First-principles data

LAK on r2SCAN geometries predicts that an O atom (bonded to 1 Ga and 2 Zn; 3.33 Å from the defect) at an O vacancy holding one H (charge +1; as H on metal; the missing O was bonded to 2 Ga and 2 Zn; nearest metals Ga at 1.8 Å, Ga at 1.9 Å, Zn at 2.6 Å, Zn at 3.3 Å and Zn at 3.6 Å) in InGaZnO₄ in a low-density amorphous state at 5.24 g/cm³ (remark: such values missed their lab check; a learned potential made the glass) has a quadrupole coupling C_Q of ¹⁷O of -3.13 MHz. PBEsol ΔSCF on HSE06 geometries predicts that an Al atom (bonded to 4 O at 1.74 to 1.96 Å; 1.7 Å from the defect's centre; 3.4 Å into the amorphous Al2O3 from the interface) at an O vacancy (charge 0; 5.1 Å into the amorphous Al2O3 from the interface) in a stack of amorphous Al₂O₃ on an amorphous InGaZn₄O₇ substrate (remark: atoms' shifts narrowly missed their lab check; one small model of the interface; the frozen core made Al's shifts 12% off in test molecules) has a core-level Al 2p binding-energy shift (relative to the mean line inside the amorphous Al2O3 without the defect) of -0.91 eV, an initial-state part of the Al 2p shift (relative to the mean line inside the amorphous Al2O3 without the defect) of -0.28 eV and a final-state (screening) part of the Al 2p shift (relative to the mean line inside the amorphous Al2O3 without the defect) of -0.63 eV. r2SCAN+rVV10 gives hydroxylated m-HfO₂(-111) (2.3 terminal and 2.3 bridging OH nm⁻²) after exchange of 1.5 OH nm⁻² for Cl (1.31 nm² cell) a number of broken back bonds in the cell of 0.0. HSE gives the H–H complex (Hᵢ–Hᵢ) in beta-trisilicon tetranitride (charge -1, spin 1/2, about Cs symmetry, nucleus: Si with 4 N at 1.71 to 1.74 Å, 5.58 Å from the atom with the most spin) (remark: this charge is never the stable one; the isotropic part lacks core polarization) a principal ²⁹Si hyperfine value (smallest in size) of -10.6 MHz, a principal ²⁹Si hyperfine value (middle in size) of -10.6 MHz and a principal ²⁹Si hyperfine value (largest in size) of -12.4 MHz. GGA-PBEsol predicts that the band of the symmetric Ru-O stretch of O bonded to three Ru (one mode per cell) at the reacting site after the step MoO2Cl2 → MoOCl2* + O* on uncovered (0001) face of ruthenium (1.0 nm² cell) (remark: not checked against measurements; the product may have lower forms) has an infrared intensity (per cell, field normal to the surface) of 1.7 km/mol. GGA-PBEsol gives B at the Σ5 (001) twist grain boundary in fcc Ir (one solute atom per 0.74 nm²) (remark: only its sign in r2SCAN was checked against measurements) a Rice-Wang change in the work of separation per solute atom (negative if embrittling) (solute at its most stable site on either fracture surface) of -0.99 eV. optB88-vdW//rev-vdW-DF2 gives an adlayer of CO on Si-terminated TiSi(210) (axes b < c < a) (0.97 nm² cell) (remark: not checked against measurements; at best metastable in rev-vdW-DF2; a forced packing, past saturation) a mean adsorption energy per adsorbate (negative if bound) (16.4 per nm²) of -0.47 eV. PBEsol ΔSCF on r2SCAN+rVV10 geometries predicts that a C atom (in CH3; bonded to 3 H, and to Si of the surface) of reacted GaMe3 (split into C2H6ClGa (with Cl from the slab, with no bond to the surface) and CH3 (on Si)) on Si(100)-(2×1) with two Cl atoms per dimer, one at each end (coverage 0.85 per nm²) (remark: not checked against measurements; other products may be lower) has a core-level C 1s binding-energy shift (relative to C bonded to 3 H and Ga in gaseous GaMe3) of -0.39 eV.